{"formula": "monoclinic ZnCdMgTe3", "sg": "Cm", "case": "(010) surface plane, 4.5 Å thick film", "xc": "mBEEF", "IP [eV]": 5.98}
{"formula": "rhombohedral TlAcSe2", "sg": "R-3m", "case": "(11-20) surface plane, 11.3 Å thick film", "xc": "sX-LDA", "IP [eV]": 4.40}
{"formula": "tetragonal Hg2Cd3S4Se", "sg": "I-4m2", "case": "(100) surface plane, 6.3 Å thick film", "xc": "HISS", "IP [eV]": 6.20}
{"formula": "Ca2NH", "sg": "R-3m", "case": "(11-20) surface, 10.6 Å film", "xc": "BEEF-vdW", "IP [eV]": 3.24}
{"formula": "RbIF", "case": "(101)-cut slab, film thickness ~8 Å, plane indexed on the ordered lattice, K replacing the outermost Rb atoms", "xc": "optB88-vdW", "IP [eV]": 4.45}
{"formula": "monoclinic AgBaI3", "sg": "C2/m", "case": "(001) surface plane, 5.1 Å thick film", "xc": "PBEsol", "IP [eV]": 5.78}
{"formula": "monoclinic Pb6S5Te", "sg": "P2/m", "case": "(110) surface plane, 11.0 Å thick film", "xc": "HSEsol+SOC", "IP [eV]": 5.18}
{"formula": "KBiO2", "sg": "C2/c", "case": "(100) surface, 15.9 Å film", "xc": "HSE06", "IP [eV]": 5.81}
{"formula": "NaAg2TlSe2", "sg": "P-3m1", "case": "(11-20) surface, 11.1 Å film", "xc": "WC", "IP [eV]": 4.61}
{"formula": "monoclinic CoSbS3", "sg": "C2/m", "case": "free-standing 2D crystal, 2-layer stack", "xc": "LDA", "IP [eV]": 5.31}
{"formula": "orthorhombic antiperovskite Sr3SiO", "case": "(100) surface plane, 7.1 Å thick film", "xc": "r2SCAN+rVV10", "IP [eV]": 2.06}
{"formula": "monoclinic AlGa2InO6", "sg": "C2/c", "case": "(001) surface plane, 10.4 Å thick film", "xc": "r2SCAN+rVV10", "IP [eV]": 6.91}